Relaxed structures from a DFT study of an adlayer of CH on Al-terminated D023-ZrAl3(110)

They can include metastable forms and reference structures, such as a clean host or a free molecule. Learned potentials proposed many of the starting structures, and made any amorphous part.

A slab (Al66C9H9Zr18), relaxed in rev-vdW-DF2 with the first 48 atoms held:
102
Lattice="12.1265 0 0 -0.2084 12.1247 0 0 0 25" pbc="T T F"
Al 6.063 0 6
Al 0.993 1.01 6
Al 8.05 2.021 6
Al 2.979 3.031 6
Al 10.036 4.042 6
Al 4.966 5.052 6
Al -0.104 6.062 6
Al 6.952 7.073 6
Al 1.882 8.083 6
Al 8.938 9.094 6
Al 3.869 10.104 6
Al 10.925 11.114 6
Al 3.529 0.505 7.417
Zr 10.662 1.439 7.417
Zr 5.437 2.602 7.417
Al 0.444 3.537 7.417
Al 7.502 4.546 7.417
Zr 2.508 5.481 7.417
Zr 9.41 6.644 7.417
Al 4.416 7.579 7.417
Al 11.474 8.588 7.417
Zr 6.481 9.523 7.417
Zr 1.256 10.685 7.417
Al 8.389 11.62 7.417
Al 6.063 0 8.834
Al 0.993 1.01 8.834
Al 8.05 2.021 8.834
Al 2.979 3.031 8.834
Al 10.036 4.042 8.834
Al 4.966 5.052 8.834
Al -0.104 6.062 8.834
Al 6.952 7.073 8.834
Al 1.882 8.083 8.834
Al 8.938 9.094 8.834
Al 3.869 10.104 8.834
Al 10.925 11.114 8.834
Zr 3.451 0.581 10.25
Al 10.584 1.516 10.25
Al 5.515 2.525 10.25
Zr 0.522 3.46 10.25
Zr 7.423 4.623 10.25
Al 2.43 5.558 10.25
Al 9.488 6.567 10.25
Zr 4.495 7.502 10.25
Zr 11.396 8.665 10.25
Al 6.403 9.599 10.25
Al 1.334 10.608 10.25
Zr 8.467 11.543 10.25
Al 8.043 2.047 11.57
Al 2.992 3.031 11.649
Al 10.012 4.019 11.611
Al 0.984 1.035 11.683
Al 4.962 5.083 11.716
Al -0.104 6.044 11.678
Al 6.939 7.063 11.696
Al 1.842 8.088 11.717
Al 8.944 9.064 11.687
Al 10.878 11.084 11.687
Al 5.873 12.106 11.675
Al 3.85 10.114 11.751
Al 3.422 0.53 13.074
Zr 10.667 1.379 13.055
Zr 5.449 2.597 13.062
Al 0.302 3.536 13.1
Zr 9.426 6.53 13.084
Al 4.33 7.585 13.121
Al 11.406 8.597 13.126
Al 8.31 11.726 13.13
Al 7.45 4.522 13.165
Zr 2.382 5.368 13.269
Zr 6.514 9.527 13.354
Zr 1.091 10.803 13.379
Al 8.075 2.023 14.263
Al 1.15 1.403 14.411
Al 9.98 3.805 14.396
Al 10.518 10.935 14.405
Al 5.059 5.247 14.486
Al 11.882 6.198 14.523
Al 1.789 8.14 14.499
Al 3.836 10.171 14.531
Al 6.091 0.318 14.645
Al 7.233 6.828 14.646
C 4.334 1.429 14.685
C 1.553 3.338 14.738
Al 9.108 8.658 14.686
C 8.549 10.491 14.744
C 5.368 7.26 14.848
Al 3.475 3.241 14.924
C 11.901 0.208 14.986
C 1.576 6.351 15.145
C 10.209 5.534 15.171
C 2.059 9.911 15.216
C 5.59 10.615 15.161
H 4.01 0.928 15.615
H 0.987 3.712 15.609
H 8.188 10.985 15.662
H 4.885 7.614 15.772
H 11.806 0.299 16.088
H 5.929 10.229 16.134
H 9.874 5.765 16.189
H 1.726 6.027 16.184
H 1.845 10.109 16.276

A slab (Al66C9H9Zr18), relaxed in rev-vdW-DF2 with the first 48 atoms held:
102
Lattice="12.1265 0 0 -0.2084 12.1247 0 0 0 25" pbc="T T F"
Al 6.063 0 6
Al 0.993 1.01 6
Al 8.05 2.021 6
Al 2.979 3.031 6
Al 10.036 4.042 6
Al 4.966 5.052 6
Al -0.104 6.062 6
Al 6.952 7.073 6
Al 1.882 8.083 6
Al 8.938 9.094 6
Al 3.869 10.104 6
Al 10.925 11.114 6
Al 3.529 0.505 7.417
Zr 10.662 1.439 7.417
Zr 5.437 2.602 7.417
Al 0.444 3.537 7.417
Al 7.502 4.546 7.417
Zr 2.508 5.481 7.417
Zr 9.41 6.644 7.417
Al 4.416 7.579 7.417
Al 11.474 8.588 7.417
Zr 6.481 9.523 7.417
Zr 1.256 10.685 7.417
Al 8.389 11.62 7.417
Al 6.063 0 8.834
Al 0.993 1.01 8.834
Al 8.05 2.021 8.834
Al 2.979 3.031 8.834
Al 10.036 4.042 8.834
Al 4.966 5.052 8.834
Al -0.104 6.062 8.834
Al 6.952 7.073 8.834
Al 1.882 8.083 8.834
Al 8.938 9.094 8.834
Al 3.869 10.104 8.834
Al 10.925 11.114 8.834
Zr 3.451 0.581 10.25
Al 10.584 1.516 10.25
Al 5.515 2.525 10.25
Zr 0.522 3.46 10.25
Zr 7.423 4.623 10.25
Al 2.43 5.558 10.25
Al 9.488 6.567 10.25
Zr 4.495 7.502 10.25
Zr 11.396 8.665 10.25
Al 6.403 9.599 10.25
Al 1.334 10.608 10.25
Zr 8.467 11.543 10.25
Al 8.081 2.066 11.621
Al 10.038 4.038 11.638
Al -0.092 6.077 11.623
Al 5.834 12.119 11.614
Al 1.004 1.032 11.714
Al 4.992 5.054 11.713
Al 6.917 7.097 11.74
Al 1.837 8.128 11.718
Al 8.963 9.076 11.716
Al 3.822 10.169 11.722
Al 10.892 11.125 11.68
Al 2.956 3.033 11.763
Al 8.285 11.846 12.998
Al 3.445 0.562 13.126
Zr 5.449 2.601 13.101
Al 0.468 3.588 13.149
Al 7.438 4.566 13.119
Zr 9.334 6.595 13.128
Al 4.353 7.779 13.084
Al 11.334 8.6 13.148
Zr 2.515 5.603 13.175
Zr 6.514 9.713 13.237
Zr 10.725 1.473 13.257
Zr 1.091 10.752 13.357
Al 7.883 2.152 14.445
Al 10.028 4.113 14.381
Al 11.864 6.032 14.373
Al 10.495 10.924 14.37
Al 5.835 0.282 14.492
Al 1.209 1.284 14.506
Al 1.703 8.119 14.545
Al 3.777 10.254 14.547
Al 6.764 6.919 14.551
Al 2.882 3.137 14.696
Al 4.997 4.858 14.681
Al 8.962 8.839 14.745
C 8.475 10.714 14.655
C 4.768 6.787 14.804
C 11.945 0.092 15.007
C 9.66 2.353 15.129
C 1.505 6.282 15.111
C 5.581 10.592 15.121
C 2.019 9.877 15.235
C 4.721 3.066 15.325
C 8.506 7.105 15.351
H 8.132 11.205 15.582
H 4.365 7.198 15.744
H 11.885 0.108 16.115
H 9.997 2.082 16.137
H 5.98 10.339 16.113
H 1.764 6.038 16.15
H 5.045 2.664 16.291
H 8.794 6.651 16.305
H 1.775 10.122 16.278

A slab (Al66C9H9Zr18), relaxed in rev-vdW-DF2 with the first 48 atoms held:
102
Lattice="12.1265 0 0 -0.2084 12.1247 0 0 0 25" pbc="T T F"
Al 6.063 0 6
Al 0.993 1.01 6
Al 8.05 2.021 6
Al 2.979 3.031 6
Al 10.036 4.042 6
Al 4.966 5.052 6
Al -0.104 6.062 6
Al 6.952 7.073 6
Al 1.882 8.083 6
Al 8.938 9.094 6
Al 3.869 10.104 6
Al 10.925 11.114 6
Al 3.529 0.505 7.417
Zr 10.662 1.439 7.417
Zr 5.437 2.602 7.417
Al 0.444 3.537 7.417
Al 7.502 4.546 7.417
Zr 2.508 5.481 7.417
Zr 9.41 6.644 7.417
Al 4.416 7.579 7.417
Al 11.474 8.588 7.417
Zr 6.481 9.523 7.417
Zr 1.256 10.685 7.417
Al 8.389 11.62 7.417
Al 6.063 0 8.834
Al 0.993 1.01 8.834
Al 8.05 2.021 8.834
Al 2.979 3.031 8.834
Al 10.036 4.042 8.834
Al 4.966 5.052 8.834
Al -0.104 6.062 8.834
Al 6.952 7.073 8.834
Al 1.882 8.083 8.834
Al 8.938 9.094 8.834
Al 3.869 10.104 8.834
Al 10.925 11.114 8.834
Zr 3.451 0.581 10.25
Al 10.584 1.516 10.25
Al 5.515 2.525 10.25
Zr 0.522 3.46 10.25
Zr 7.423 4.623 10.25
Al 2.43 5.558 10.25
Al 9.488 6.567 10.25
Zr 4.495 7.502 10.25
Zr 11.396 8.665 10.25
Al 6.403 9.599 10.25
Al 1.334 10.608 10.25
Zr 8.467 11.543 10.25
Al 8.089 2.037 11.629
Al 10.055 4.024 11.642
Al -0.088 6.056 11.634
Al 5.862 12.103 11.638
Al 0.999 1.048 11.723
Al 2.971 3.026 11.701
Al 4.99 5.085 11.698
Al 6.944 7.079 11.747
Al 1.883 8.099 11.722
Al 8.945 9.102 11.678
Al 3.856 10.091 11.739
Al 10.897 11.141 11.689
Al 11.485 8.675 13.026
Al 3.433 0.477 13.054
Zr 5.508 2.58 13.126
Al 0.463 3.54 13.118
Al 7.601 4.67 13.098
Zr 9.521 6.635 13.064
Al 8.305 11.796 13.09
Zr 10.693 1.477 13.241
Zr 2.543 5.486 13.216
Al 4.501 7.574 13.172
Zr 6.57 9.626 13.316
Zr 1.16 10.725 13.366
Al 10.146 4.1 14.394
Al 10.526 10.893 14.352
Al 1.159 1.331 14.483
Al 11.841 6.066 14.529
Al 6.866 6.955 14.535
Al 2.023 8.001 14.544
Al 3.881 10.02 14.549
Al 6.063 0.21 14.631
C 4.354 1.358 14.625
Al 7.941 2.035 14.591
C 6.683 3.713 14.63
Al 5.071 5.039 14.62
Al 3.096 3.022 14.657
C 10.662 7.814 14.677
C 8.581 10.528 14.691
Al 8.813 8.603 14.882
C 12.013 0.016 15.005
C 1.538 6.215 15.129
C 9.741 2.375 15.151
C 2.06 9.82 15.2
C 5.614 10.515 15.189
H 4.037 0.923 15.589
H 7.122 4.011 15.597
H 11.175 8.089 15.615
H 8.248 11.072 15.595
H 11.952 0.038 16.114
H 10.138 2.05 16.12
H 1.799 5.889 16.143
H 1.831 10.056 16.249
H 5.981 10.207 16.177

A slab (Al66C12H12Zr18), relaxed in rev-vdW-DF2 with the first 48 atoms held:
108
Lattice="12.1265 0 0 -0.2084 12.1247 0 0 0 25" pbc="T T F"
Al 6.063 0 6
Al 0.993 1.01 6
Al 8.05 2.021 6
Al 2.979 3.031 6
Al 10.036 4.042 6
Al 4.966 5.052 6
Al -0.104 6.062 6
Al 6.952 7.073 6
Al 1.882 8.083 6
Al 8.938 9.094 6
Al 3.869 10.104 6
Al 10.925 11.114 6
Al 3.529 0.505 7.417
Zr 10.662 1.439 7.417
Zr 5.437 2.602 7.417
Al 0.444 3.537 7.417
Al 7.502 4.546 7.417
Zr 2.508 5.481 7.417
Zr 9.41 6.644 7.417
Al 4.416 7.579 7.417
Al 11.474 8.588 7.417
Zr 6.481 9.523 7.417
Zr 1.256 10.685 7.417
Al 8.389 11.62 7.417
Al 6.063 0 8.834
Al 0.993 1.01 8.834
Al 8.05 2.021 8.834
Al 2.979 3.031 8.834
Al 10.036 4.042 8.834
Al 4.966 5.052 8.834
Al -0.104 6.062 8.834
Al 6.952 7.073 8.834
Al 1.882 8.083 8.834
Al 8.938 9.094 8.834
Al 3.869 10.104 8.834
Al 10.925 11.114 8.834
Zr 3.451 0.581 10.25
Al 10.584 1.516 10.25
Al 5.515 2.525 10.25
Zr 0.522 3.46 10.25
Zr 7.423 4.623 10.25
Al 2.43 5.558 10.25
Al 9.488 6.567 10.25
Zr 4.495 7.502 10.25
Zr 11.396 8.665 10.25
Al 6.403 9.599 10.25
Al 1.334 10.608 10.25
Zr 8.467 11.543 10.25
Al 8.06 2.061 11.61
Al 5.817 12.108 11.607
Al 0.963 1.031 11.677
Al 3.003 2.994 11.662
Al 10.017 4.042 11.714
Al 4.977 5.068 11.72
Al -0.1 6.033 11.692
Al 6.944 7.11 11.735
Al 1.937 8.074 11.693
Al 8.944 9.12 11.663
Al 3.858 10.09 11.714
Al 10.914 11.102 11.668
Al 11.632 8.541 12.942
Al 3.456 0.479 13.026
Al 7.594 4.666 13.047
Al 8.206 11.843 12.963
Zr 5.508 2.576 13.088
Al 0.324 3.502 13.064
Zr 9.49 6.744 13.178
Zr 6.534 9.68 13.237
Zr 10.638 1.322 13.281
Zr 2.466 5.311 13.294
Al 4.536 7.472 13.287
Zr 1.174 10.78 13.298
Al 1.168 1.286 14.4
Al 11.955 6.092 14.523
Al 1.988 8.051 14.463
Al 3.876 10.044 14.484
Al 10.562 10.703 14.469
Al 7.867 2.006 14.646
C 6.806 3.75 14.639
Al 10.039 3.887 14.553
Al 7.089 6.989 14.607
C 8.522 10.804 14.617
Al 6.002 0.197 14.662
C 4.274 1.274 14.687
C 1.444 3.218 14.749
C 10.706 8.664 14.689
Al 3.36 3.028 14.848
Al 5.112 4.871 14.772
Al 8.764 8.872 14.913
C 11.816 12.096 14.939
C 5.249 6.763 15.092
C 2.07 9.858 15.139
C 5.614 10.457 15.148
C 9.714 2.091 15.184
C 10.2 5.676 15.162
C 1.619 6.307 15.151
H 8.188 11.374 15.504
H 3.994 0.805 15.65
H 7.187 4.035 15.639
H 11.28 8.338 15.574
H 0.945 3.601 15.655
H 4.785 7.239 15.965
H 11.994 0.038 16.05
H 10.027 1.782 16.191
H 1.807 6.003 16.19
H 9.972 5.953 16.201
H 1.861 10.07 16.198
H 5.974 10.2 16.154

A slab (Al66C12H12Zr18), relaxed in rev-vdW-DF2 with the first 48 atoms held:
108
Lattice="12.1265 0 0 -0.2084 12.1247 0 0 0 25" pbc="T T F"
Al 6.063 0 6
Al 0.993 1.01 6
Al 8.05 2.021 6
Al 2.979 3.031 6
Al 10.036 4.042 6
Al 4.966 5.052 6
Al -0.104 6.062 6
Al 6.952 7.073 6
Al 1.882 8.083 6
Al 8.938 9.094 6
Al 3.869 10.104 6
Al 10.925 11.114 6
Al 3.529 0.505 7.417
Zr 10.662 1.439 7.417
Zr 5.437 2.602 7.417
Al 0.444 3.537 7.417
Al 7.502 4.546 7.417
Zr 2.508 5.481 7.417
Zr 9.41 6.644 7.417
Al 4.416 7.579 7.417
Al 11.474 8.588 7.417
Zr 6.481 9.523 7.417
Zr 1.256 10.685 7.417
Al 8.389 11.62 7.417
Al 6.063 0 8.834
Al 0.993 1.01 8.834
Al 8.05 2.021 8.834
Al 2.979 3.031 8.834
Al 10.036 4.042 8.834
Al 4.966 5.052 8.834
Al -0.104 6.062 8.834
Al 6.952 7.073 8.834
Al 1.882 8.083 8.834
Al 8.938 9.094 8.834
Al 3.869 10.104 8.834
Al 10.925 11.114 8.834
Zr 3.451 0.581 10.25
Al 10.584 1.516 10.25
Al 5.515 2.525 10.25
Zr 0.522 3.46 10.25
Zr 7.423 4.623 10.25
Al 2.43 5.558 10.25
Al 9.488 6.567 10.25
Zr 4.495 7.502 10.25
Zr 11.396 8.665 10.25
Al 6.403 9.599 10.25
Al 1.334 10.608 10.25
Zr 8.467 11.543 10.25
Al 6.02 0.008 11.649
Al 1.851 8.036 11.577
Al 3.873 10.114 11.569
Al 8.072 1.996 11.656
Al 2.91 3.045 11.683
Al 10.017 4.054 11.749
Al 5.006 5.058 11.697
Al 12.007 6.073 11.722
Al 6.958 7.091 11.687
Al 8.888 9.13 11.726
Al 0.993 0.97 11.75
Al 10.925 11.066 11.756
Al 4.218 7.723 12.913
Al 3.53 0.387 13
Al 11.554 8.53 13.027
Zr 1.315 10.58 12.994
Al 0.421 3.57 13.089
Al 7.416 4.512 13.12
Al 8.233 11.658 13.09
Zr 6.333 9.527 13.181
Zr 2.622 5.458 13.271
Zr 5.095 2.727 13.363
Zr 10.671 1.292 13.523
Zr 9.369 6.716 13.451
Al 6.072 0.144 14.402
Al 7.759 2.124 14.407
Al 1.789 8.264 14.4
Al 9.985 4.006 14.504
Al 5.384 5.628 14.527
Al 0.07 5.957 14.515
Al 3.65 10.168 14.471
C 5.147 7.667 14.623
C 0.569 2.366 14.746
Al 2.55 3.037 14.697
C 10.439 8.592 14.686
Al 8.745 9.598 14.689
C 9.486 11.549 14.703
C 3.529 1.342 14.753
C 7.452 5.731 14.779
Al 11.182 10.535 14.827
Al 1.546 0.642 14.886
C 3.96 4.379 14.954
Al 7.067 7.645 15.066
C 9.508 2.298 15.187
C 10.449 5.697 15.197
C 1.798 6.527 15.162
C 5.357 10.609 15.17
C 0.862 10.963 15.358
H 4.502 7.962 15.476
H 7.802 5.129 15.636
H 10.838 8.093 15.582
H 9.029 12.004 15.599
H 4.021 0.985 15.672
H 0.114 2.808 15.653
H 3.944 4.373 16.071
H 9.705 2.078 16.248
H 10.204 5.953 16.238
H 2.113 6.297 16.188
H 5.694 10.266 16.155
H 1.295 10.502 16.258

A slab (Al66C12H12Zr18), relaxed in rev-vdW-DF2 with the first 48 atoms held:
108
Lattice="12.1265 0 0 -0.2084 12.1247 0 0 0 25" pbc="T T F"
Al 6.063 0 6
Al 0.993 1.01 6
Al 8.05 2.021 6
Al 2.979 3.031 6
Al 10.036 4.042 6
Al 4.966 5.052 6
Al -0.104 6.062 6
Al 6.952 7.073 6
Al 1.882 8.083 6
Al 8.938 9.094 6
Al 3.869 10.104 6
Al 10.925 11.114 6
Al 3.529 0.505 7.417
Zr 10.662 1.439 7.417
Zr 5.437 2.602 7.417
Al 0.444 3.537 7.417
Al 7.502 4.546 7.417
Zr 2.508 5.481 7.417
Zr 9.41 6.644 7.417
Al 4.416 7.579 7.417
Al 11.474 8.588 7.417
Zr 6.481 9.523 7.417
Zr 1.256 10.685 7.417
Al 8.389 11.62 7.417
Al 6.063 0 8.834
Al 0.993 1.01 8.834
Al 8.05 2.021 8.834
Al 2.979 3.031 8.834
Al 10.036 4.042 8.834
Al 4.966 5.052 8.834
Al -0.104 6.062 8.834
Al 6.952 7.073 8.834
Al 1.882 8.083 8.834
Al 8.938 9.094 8.834
Al 3.869 10.104 8.834
Al 10.925 11.114 8.834
Zr 3.451 0.581 10.25
Al 10.584 1.516 10.25
Al 5.515 2.525 10.25
Zr 0.522 3.46 10.25
Zr 7.423 4.623 10.25
Al 2.43 5.558 10.25
Al 9.488 6.567 10.25
Zr 4.495 7.502 10.25
Zr 11.396 8.665 10.25
Al 6.403 9.599 10.25
Al 1.334 10.608 10.25
Zr 8.467 11.543 10.25
Al 12.009 6.008 11.621
Al 1.886 8.102 11.643
Al 6.058 0.014 11.725
Al 1.054 0.966 11.69
Al 8.064 2.073 11.719
Al 2.952 3.063 11.7
Al 10.073 4.04 11.696
Al 4.973 5.048 11.656
Al 6.93 7.081 11.7
Al 8.975 9.069 11.692
Al 3.865 10.13 11.693
Al 10.909 11.141 11.697
Al 4.435 7.801 12.928
Al 11.519 8.381 12.932
Zr 2.552 5.584 13.049
Al 8.411 11.76 12.984
Al 3.547 0.364 13.092
Al 0.559 3.567 13.079
Al 7.523 4.501 13.086
Zr 10.86 1.473 13.316
Zr 9.345 6.632 13.26
Zr 6.765 9.48 13.428
Zr 1.047 10.602 13.429
Zr 5.321 2.692 13.472
Al 1.416 1.221 14.369
Al 0.11 5.951 14.427
Al 6.379 6.633 14.394
Al 8.117 2.035 14.505
Al 10.094 4.082 14.466
Al 3.758 10.193 14.542
Al 5.831 12.055 14.511
Al 2.088 7.814 14.604
C 3.366 1.633 14.701
C 6.264 4.63 14.716
C 4.081 6.912 14.673
C 11.172 9.159 14.694
Al 10.577 11.058 14.653
Al 2.64 3.448 14.836
C 8.575 10.843 14.75
Al 9.187 8.985 14.852
C 7.869 7.637 15.009
C 0.011 0.19 15.073
C 10.457 5.858 15.131
C 6.389 1.659 15.208
C 9.888 2.305 15.179
C 2.04 9.623 15.215
C 5.563 10.269 15.183
Al 4.424 5.054 15.268
H 3.72 1.164 15.636
H 6.913 4.351 15.568
H 4.115 7.576 15.563
H 11.706 8.743 15.563
H 8.129 11.333 15.631
H 7.895 7.464 16.113
H 0.03 0.263 16.182
H 10.143 2.116 16.231
H 10.195 6.094 16.172
H 1.72 9.889 16.233
H 5.809 10.09 16.241
H 6.174 1.905 16.258

A slab (Al66C12H12Zr18), relaxed in rev-vdW-DF2 with the first 48 atoms held:
108
Lattice="12.1265 0 0 -0.2084 12.1247 0 0 0 25" pbc="T T F"
Al 6.063 0 6
Al 0.993 1.01 6
Al 8.05 2.021 6
Al 2.979 3.031 6
Al 10.036 4.042 6
Al 4.966 5.052 6
Al -0.104 6.062 6
Al 6.952 7.073 6
Al 1.882 8.083 6
Al 8.938 9.094 6
Al 3.869 10.104 6
Al 10.925 11.114 6
Al 3.529 0.505 7.417
Zr 10.662 1.439 7.417
Zr 5.437 2.602 7.417
Al 0.444 3.537 7.417
Al 7.502 4.546 7.417
Zr 2.508 5.481 7.417
Zr 9.41 6.644 7.417
Al 4.416 7.579 7.417
Al 11.474 8.588 7.417
Zr 6.481 9.523 7.417
Zr 1.256 10.685 7.417
Al 8.389 11.62 7.417
Al 6.063 0 8.834
Al 0.993 1.01 8.834
Al 8.05 2.021 8.834
Al 2.979 3.031 8.834
Al 10.036 4.042 8.834
Al 4.966 5.052 8.834
Al -0.104 6.062 8.834
Al 6.952 7.073 8.834
Al 1.882 8.083 8.834
Al 8.938 9.094 8.834
Al 3.869 10.104 8.834
Al 10.925 11.114 8.834
Zr 3.451 0.581 10.25
Al 10.584 1.516 10.25
Al 5.515 2.525 10.25
Zr 0.522 3.46 10.25
Zr 7.423 4.623 10.25
Al 2.43 5.558 10.25
Al 9.488 6.567 10.25
Zr 4.495 7.502 10.25
Zr 11.396 8.665 10.25
Al 6.403 9.599 10.25
Al 1.334 10.608 10.25
Zr 8.467 11.543 10.25
Al 8.028 2.003 11.587
Al 5.818 12.059 11.567
Al 2.958 2.993 11.707
Al 10.004 4.046 11.696
Al 4.981 5.01 11.71
Al 12.003 6.017 11.722
Al 6.907 7.086 11.683
Al 1.896 8.081 11.719
Al 8.983 9.074 11.711
Al 3.853 10.136 11.712
Al 10.92 11.14 11.682
Al 0.936 1.043 11.763
Zr 5.418 2.464 12.944
Al 8.272 11.665 12.94
Al 7.486 4.378 12.961
Al 11.45 8.502 13.027
Al 3.426 0.511 13.12
Al 4.405 7.664 13.061
Al 0.363 3.505 13.219
Zr 6.586 9.499 13.241
Zr 10.441 1.451 13.326
Zr 1.209 10.648 13.266
Zr 2.642 5.361 13.496
Zr 9.096 6.688 13.513
Al 5.996 0.118 14.282
Al 1.074 1.285 14.529
Al 10.066 4.02 14.531
Al 11.968 6.088 14.486
Al 1.88 8.114 14.517
Al 9.368 9.639 14.528
Al 3.99 10.156 14.489
C 9.293 11.685 14.624
C 7.424 5.373 14.675
Al 6.521 7.116 14.686
C 11.418 9.565 14.737
Al 7.362 2.405 14.842
Al 3.505 2.697 14.8
C 1.663 3.272 14.836
C 4.549 6.518 14.761
Al 5.483 4.766 14.862
C 7.933 8.424 14.981
Al 11.239 11.52 15.005
C 5.788 10.535 15.126
C 9.262 2.386 15.162
C 10.238 5.817 15.231
C 1.582 6.371 15.207
C 2.249 9.865 15.183
C 5.377 2.953 15.488
H 8.649 12.004 15.461
H 7.91 5.057 15.61
H 4.073 6.969 15.647
H 11.772 8.975 15.601
H 1.179 3.665 15.746
H 9.621 2.04 16.145
H 7.87 8.469 16.097
H 1.968 10.066 16.226
H 6.064 10.334 16.169
H 9.991 5.913 16.3
H 1.802 6.166 16.265
H 5.403 2.424 16.454

A slab (Al66C15H15Zr18), relaxed in rev-vdW-DF2 with the first 48 atoms held:
114
Lattice="12.1265 0 0 -0.2084 12.1247 0 0 0 25" pbc="T T F"
Al 6.063 0 6
Al 0.993 1.01 6
Al 8.05 2.021 6
Al 2.979 3.031 6
Al 10.036 4.042 6
Al 4.966 5.052 6
Al -0.104 6.062 6
Al 6.952 7.073 6
Al 1.882 8.083 6
Al 8.938 9.094 6
Al 3.869 10.104 6
Al 10.925 11.114 6
Al 3.529 0.505 7.417
Zr 10.662 1.439 7.417
Zr 5.437 2.602 7.417
Al 0.444 3.537 7.417
Al 7.502 4.546 7.417
Zr 2.508 5.481 7.417
Zr 9.41 6.644 7.417
Al 4.416 7.579 7.417
Al 11.474 8.588 7.417
Zr 6.481 9.523 7.417
Zr 1.256 10.685 7.417
Al 8.389 11.62 7.417
Al 6.063 0 8.834
Al 0.993 1.01 8.834
Al 8.05 2.021 8.834
Al 2.979 3.031 8.834
Al 10.036 4.042 8.834
Al 4.966 5.052 8.834
Al -0.104 6.062 8.834
Al 6.952 7.073 8.834
Al 1.882 8.083 8.834
Al 8.938 9.094 8.834
Al 3.869 10.104 8.834
Al 10.925 11.114 8.834
Zr 3.451 0.581 10.25
Al 10.584 1.516 10.25
Al 5.515 2.525 10.25
Zr 0.522 3.46 10.25
Zr 7.423 4.623 10.25
Al 2.43 5.558 10.25
Al 9.488 6.567 10.25
Zr 4.495 7.502 10.25
Zr 11.396 8.665 10.25
Al 6.403 9.599 10.25
Al 1.334 10.608 10.25
Zr 8.467 11.543 10.25
Al 6.064 0.018 11.724
Al 1.042 1.013 11.657
Al 8.044 2.044 11.706
Al 3.003 3.071 11.709
Al 10.031 4.044 11.659
Al 4.925 5.032 11.706
Al -0.099 6.055 11.706
Al 6.903 7.079 11.659
Al 1.873 8.069 11.73
Al 8.952 9.075 11.669
Al 3.869 10.111 11.689
Al 10.91 11.137 11.67
Al 0.405 3.644 12.948
Al 3.542 0.428 13.004
Al 7.528 4.462 12.979
Al 4.373 7.685 12.975
Al 11.42 8.527 12.988
Al 8.441 11.71 12.987
Zr 10.814 1.431 13.232
Zr 9.25 6.659 13.248
Zr 6.745 9.442 13.431
Zr 1.015 10.789 13.413
Zr 5.364 2.644 13.546
Zr 2.6 5.426 13.738
Al 1.469 1.519 14.377
Al 10.014 4.051 14.421
Al 6.479 6.547 14.362
Al 8.151 1.976 14.514
Al 11.913 6.122 14.51
Al 1.804 8.192 14.526
Al 3.851 10.128 14.473
Al 5.893 12.039 14.517
C 3.509 1.447 14.736
C 1.312 3.53 14.7
C 6.53 4.511 14.716
C 4.475 6.738 14.712
C 11.201 9.278 14.816
C 8.62 10.903 14.801
Al 10.612 11.155 14.793
C 0.106 0.293 14.914
C 7.825 7.77 14.931
Al 9.226 9.038 14.861
C 9.932 2.281 15.137
C 10.143 5.817 15.149
C 2.102 9.953 15.205
C 5.611 10.267 15.189
C 6.44 1.624 15.251
C 1.47 6.497 15.317
H 3.798 0.727 15.529
H 0.578 3.781 15.492
H 7.263 4.225 15.498
H 4.224 7.461 15.514
Al 3.029 3.132 15.625
Al 4.871 5.012 15.634
H 11.741 8.858 15.677
H 8.112 11.358 15.665
H 0.134 0.388 16.028
H 7.779 7.663 16.044
H 10.188 2.099 16.19
H 9.885 5.992 16.203
H 6.233 1.833 16.312
H 1.878 10.133 16.268
H 5.836 10.115 16.256
H 1.575 6.381 16.405
C 3.759 4.255 16.935
H 3.116 4.881 17.567
